compound & system & functional & remark & result \\
\hline
metal-ferroelectric-metal stack of (111)-oriented Pca2_1 Hf0.5Zr0.5O2 and Ir(111) electrodes at zero bias & 6 cation planes thick, ordered alloy, fcc Ir strained to fit the film, abrupt single-domain model, polarization counted from cubic fluorite, with 1/2 O removed for each outermost cation at its top interface, polarized toward the top interface, at the interface that the polarization points away from & r²SCAN+rVV10 & not checked against measurements & areal density of contacts between oxygen in the film and iridium in the electrode 8.8 per nm²; minimum distance between O in the film and Ir in the electrode 1.98 Å; mean interfacial bond length between film O and electrode Ir 2.16 Å; areal density of contacts between hafnium in the film and iridium in the electrode 15.5 per nm²; minimum distance between Hf in the film and Ir in the electrode 2.99 Å; mean interfacial bond length between film Hf and electrode Ir 3.44 Å \\
shorted capacitor of tetragonal (P42/nmc) ZrO2 (100) between O-ended IrO2(100) electrodes & 8 cation planes thick, clamped to the polar phase's lattice, pseudocubic indices, fourfold axis in the plane along the polar phase's long axis, rutile IrO2 strained to fit the film, single domain, at the wider of its two interfaces & r²SCAN+rVV10 & not checked against measurements; the film reconstructed here & areal density of contacts between oxygen in the film and iridium in the electrode 7.5 per nm²; minimum distance between O in the film and Ir in the electrode 1.96 Å; mean interfacial bond length between film O and electrode Ir 1.99 Å; areal density of contacts between zirconium in the film and oxygen in the electrode 10.0 per nm²; minimum distance between Zr in the film and O in the electrode 2.06 Å; mean interfacial bond length between film Zr and electrode O 2.29 Å \\